Calculated properties

| compound | symmetry | system | functional | surface formation energy [J/m^2] |
|---|---|---|---|---|
| Ca$_2$Pd$_9$Hg | P4/mmm, tetragonal | (001) face | DFT (r2SCAN) | 1.26 |
| ZrNbC$_2$ | P6$_3$/mmc, hexagonal | (11$\bar{2}$8) face | DFT (r2SCAN) | 2.43 |
| Sc$_6$GeS$_3$ | P2$_1$/m, monoclinic | (10$\bar{3}$) face | r2SCAN+rVV10 | 1.29 |
| Ti$_2$Be$_3$Ga | P6$_3$/mmc, hexagonal | (10$\bar{1}$0) face | DFT (r2SCAN) | 2.30 |